| compound | system | functional | remark | result |
|---|---|---|---|---|
| Cl-terminated Si(001)-(2×1) under +1.5% in-plane strain | reaction SiCl2(g) + Cl* → SiCl3* (insertion in a surface bond) at a surface Si atom, 2.44 nm² surface cell | transition-state theory on rev-vdW-DF2//r2SCAN+rVV10 | not checked against measurements | decadic logarithm of the rate per available site in 1/s, from the gas phase over the barrier, at 1 Torr and 400 °C -0.1; decadic logarithm of the rate per available site in 1/s, from the gas phase over the barrier, at 1 Torr and 600 °C 0.3; decadic logarithm of the rate per available site in 1/s, from the gas phase over the barrier, at 1 Torr and 800 °C 0.6; decadic logarithm of the rate per available site in 1/s, from the gas phase over the barrier, at 1 Torr and 1000 °C 0.8; log10[k(400 °C)/s⁻¹], starting from the adsorbed state 9.1; log10[k(600 °C)/s⁻¹], starting from the adsorbed state 9.6 |
| otherwise hydrogen-covered 4H-SiC(000-1) | reaction C2H2(g) → C2H2* (addition to dangling bonds; one C atom bonds to the bare site) at a bare C atom, C-H at a neighbouring site, 0.98 nm² periodic surface cell | transition-state theory on RPBE//r2SCAN+rVV10 | r2SCAN+rVV10 missed its lab check on barriers | decadic logarithm of the rate per available site in 1/s, from the gas phase over the barrier, at 1 Torr and 1100 °C 2.1; decadic logarithm of the rate per available site in 1/s, from the gas phase over the barrier, at 1 Torr and 1350 °C 2.5; decadic logarithm of the rate per available site in 1/s, from the gas phase over the barrier, at 1 Torr and 1600 °C 2.7 |
| otherwise H-passivated Ge(001)-2×1 surface | reaction SiHCl3(g) → SiHCl2* + Cl* (dissociative adsorption; SiHCl2 goes to the Ge atom and Cl to the Si atom) at the two atoms of one dimer (bare Ge and bare Si), 2.56 nm² surface cell | transition-state theory on HSE06-D3(BJ)//r2SCAN+rVV10 | r2SCAN+rVV10 missed its lab check on barriers | decadic logarithm of the rate per available site in 1/s, from the gas phase over the barrier, at 1 Torr and 300 °C 2.9; decadic logarithm of the rate per available site in 1/s, from the gas phase over the barrier, at 1 Torr and 400 °C 2.6; decadic logarithm of the rate per available site in 1/s, from the gas phase over the barrier, at 1 Torr and 500 °C 2.4; log10[k(300 °C)/s⁻¹], starting from the adsorbed state 8.9; log10[k(400 °C)/s⁻¹], starting from the adsorbed state 9.3; log10[k(500 °C)/s⁻¹], starting from the adsorbed state 9.6 |
| α-cristobalite SiO2(101) with 4.9 single silanols per nm² | etch step (*O)3Si(CH3) + H2O(g) → (*O)2Si(CH3)(OH) + *OH (H2O breaking the Si-O back bond), 1.63 nm² cell | transition-state theory on r2SCAN+rVV10 | this method missed its lab check on barriers | log base 10 of the number of barrier crossings per second per open site from the gas at 25 °C and 1 Torr -20.7; log base 10 of the number of barrier crossings per second per open site from the gas at 250 °C and 1 Torr -11.0; log base 10 of the number of barrier crossings per second per open site from the gas at 600 °C and 1 Torr -5.7; log base 10 of the per-second reaction rate constant of the adsorbed species at 25 °C -20.2; log base 10 of the per-second reaction rate constant of the adsorbed species at 250 °C -6.6; log base 10 of the per-second reaction rate constant of the adsorbed species at 600 °C 0.7 |